Computed values

a-InGaZnO (atomic ratio In:Ga:Zn:O = 14.3:14.3:14.3:57.1), native O interstitial
functional: hybrid DFT (HSE06)
remark: this method failed its lab check; a learned potential made the glass
site-to-site spread (1σ) of the (+1/0) transition level above the valence band maximum: 0.22 eV
site-to-site spread (1σ) of the (0/-1) transition level above the valence band maximum: 0.11 eV
site-to-site spread (1σ) of the (-1/-2) transition level above the valence band maximum: 0.25 eV
site-to-site spread (1σ) of the (0/-2) transition level above the valence band maximum: 0.13 eV

a-NbTeOx (Nb:Te = 27:73)
functional: r²SCAN+rVV10
remark: a learned potential made the glass
harmonic specific heat at 100 K: 0.186 J/(g K)
harmonic specific heat at 150 K: 0.263 J/(g K)
harmonic specific heat at 200 K: 0.321 J/(g K)
harmonic specific heat at 250 K: 0.364 J/(g K)
harmonic specific heat at room temperature: 0.395 J/(g K)
harmonic specific heat at 400 K: 0.436 J/(g K)